Calculated properties

Crystal & Space group & System & Theory & Remark & Result \\
\hline
monoclinic zirconium(IV) oxide & P21/c, monoclinic & Si_Zr-Ta_Zr complex, charge 0, spin 1/2, about C1 symmetry, nucleus: Zr with 7 O at 2.04 to 2.28 Å, 3.47 Å from the atom with the most spin & DD-PBE0 on HSE06 geometries & this charge is never the stable one & net spin on the atom (in its Voronoi cell) 0.012 electrons \\
monoclinic HfO2 & P21/c & Ca on Hf's site next to N on O's site, charge -2, spin 1/2, on the O site with 4 Hf at a mean 2.20 Å, about C1 symmetry, nucleus: O with 4 Hf at 2.11 to 2.30 Å, 2.6 Å from the atom with the most spin & r2SCAN on HSE06 geometries & - & net spin on the atom (in its Voronoi cell) 0.029 electrons \\
diamond cubic elemental silicon & Fd-3m, cubic & Au_Si-Te_Si complex, charge +1, spin 1, about C3v symmetry, nucleus: Si with 4 Si at 2.35 to 2.36 Å, 7.71 Å from the atom with the most spin, mean of 6 alike & DD-PBE0 on HSE06 geometries & the ground state is unsure & net spin on the atom (in its Voronoi cell) 0.015 electrons \\
4H-SiC & P63mc & Pt on Si's site, 4H polytype, charge -1, spin 3/2, on the hexagonal site of Si, about C3v symmetry, nucleus: Pt with 4 C at 2.07 to 2.09 Å, part of the defect and with the most spin & r2SCAN on HSE06 geometries & - & net spin on the atom (in its Voronoi cell) 1.011 electrons \\
diamond-cubic Ge & Fd-3m & interstitial Fe, at the measured lattice, charge +1, spin 3/2, about C3v symmetry, nucleus: Ge with 4 Ge at 2.45 to 2.52 Å and 1 Fe at 2.52 Å, 2.52 Å from the atom with the most spin, mean of 3 alike & HSE06 & - & net spin on the atom (in its Voronoi cell) 0.020 electrons; net s spin on the atom (in its PAW sphere) 0.001 electrons; net p spin on the atom (in its PAW sphere) 0.012 electrons; net d spin on the atom (in its PAW sphere) -0.003 electrons \\
alpha-quartz germanium(IV) oxide & - & Al_Ge-F_O complex, charge +1, spin 1/2, about C1 symmetry, nucleus: F with 1 Al at 1.77 Å and 1 Ge at 1.88 Å, part of the defect, 2.87 Å from the atom with the most spin & r2SCAN on HSE06 geometries & HSE06, which gave the structure, may spread the hole too far & net spin on the atom (in its Voronoi cell) -0.001 electrons \\
A-type lanthanum sesquioxide & - & Zn_La, charge +1, spin 1, about Cs symmetry, nucleus: La with 7 O at 2.34 to 2.79 Å, 2.79 Å from the atom with the most spin, mean of 2 alike & DD-PBE0 on HSE06 geometries & a lower, rearranged state exists & net spin on the atom (in its Voronoi cell) -0.005 electrons \\
cubic yttrium sesquioxide & Ia-3, cubic & Ge_Y-Ge_Y complex, charge -1, spin 1/2, on the Y site with 6 O at a mean 2.28 Å and the Y site with 6 O at a mean 2.28 Å, about C1 symmetry, nucleus: Y with 6 O at 2.22 to 2.32 Å, 3.83 Å from the atom with the most spin & HSE06 & this charge is never the stable one & net spin on the atom (in its Voronoi cell) 0.007 electrons; net s spin on the atom (in its PAW sphere) 0.002 electrons; net p spin on the atom (in its PAW sphere) 0.007 electrons; net d spin on the atom (in its PAW sphere) 0.007 electrons; net f spin on the atom (in its PAW sphere) 0.001 electrons \\
diamond (carbon) & - & Mg_C-Sn_C complex, charge -1, spin 1/2, about C1 symmetry, nucleus: C with 3 C at 1.43 to 1.55 Å and 1 Mg at 1.82 Å, with the most spin & r2SCAN on HSE06 geometries & - & net spin on the atom (in its Voronoi cell) 0.382 electrons \\
hafnium zirconate (HfZrO4) & Pc, monoclinic & F_O-La_Hf complex, polar orthorhombic phase, Hf and Zr in alternate (001) planes, charge -1, spin 1/2, on the O site with 1 Hf and 2 Zr at a mean 2.11 Å, about C1 symmetry, nucleus: La with 7 O at 2.21 to 2.82 Å and 1 F at 2.44 Å, part of the defect, 3.83 Å from the atom with the most spin & HSE06 & - & net spin on the atom (in its Voronoi cell) 0.003 electrons; net d spin on the atom (in its PAW sphere) 0.001 electrons; net f spin on the atom (in its PAW sphere) 0.001 electrons \\
α-quartz silicon(IV) oxide & - & P_Si-S_O complex, charge 0, spin 1/2, about C1 symmetry, nucleus: Si with 3 O at 1.61 to 1.62 Å and 1 S at 2.06 Å, 3.32 Å from the atom with the most spin & PBEsol on HSE06 geometries & this charge is never the stable one & net spin on the atom (in its Voronoi cell) 0.010 electrons \\
zinc-blende GaAs & F-43m & Si on As's site next to Si on As's site, charge -1, spin 1/2, about C2v symmetry, nucleus: Ga with 2 Si at 2.43 to 2.44 Å and 2 As at 2.46 Å, 2.43 Å from the atom with the most spin & PBEsol on HSE06 geometries & probably depends on the cell's size & net spin on the atom (in its Voronoi cell) 0.057 electrons \\